{"formula": "ordered Si₀.₅Ge₀.₅", "sg": "Pm, #6", "xc": "DFT-PBE", "lattice constant a [Å]": 6.866, "lattice constant b [Å]": 3.968, "lattice constant c [Å]": 6.867}
{"formula": "GaAl2N3", "case": "(010) film, about 14 Å thick ({110} on the underlying cubic axes)", "xc": "DFT-PBEsol", "electron affinity [eV]": 3.36}